{"formula": "La2HgO2S2 (1 0 4)", "sg": "P42/nmc", "xc": "r2SCAN meta-GGA", "ionization energy [eV]": 5.0}
{"formula": "NaNbO3 (sodium niobate)", "sg": "Pmc21", "case": "(1 0 0) slab", "xc": "r2SCAN meta-GGA", "ionization energy [eV]": 5.6}
{"formula": "AlWO4 (2 0 -1)", "sg": "C2/m", "xc": "r2SCAN+U", "ionization energy [eV]": 6.1}
{"formula": "AgCd2AlO4 (1 0 1)", "sg": "I-42m", "xc": "r2SCAN meta-GGA", "ionization energy [eV]": 5.8}
{"formula": "MgVO3", "sg": "Cmcm", "case": "(111) surface", "xc": "r2SCAN meta-GGA", "ionization energy [eV]": 4.5}
{"formula": "zircon lutetium orthovanadate (1 0 0)", "xc": "r2SCAN+rVV10", "ionization energy [eV]": 7.7}
{"formula": "NaGeSbO5 (1 0 0)", "sg": "C2/c", "xc": "r2SCAN meta-GGA", "ionization energy [eV]": 6.8}
{"formula": "chrysoberyl-type beryllium chromite (1 2 1)", "xc": "r2SCAN+U", "ionization energy [eV]": 5.6}